First-principles data

crystal	symmetry	theory	calculated bandgap of the junction crystal including SOC [eV]
Ba1 P10 Si7	P1, #1	HSE06 with spin-orbit coupling, on the junction's k-mesh	1.33
Mg2 N3 Ta1	Cmc21, #36	HSE06 with spin-orbit coupling, on the junction's k-mesh	4.13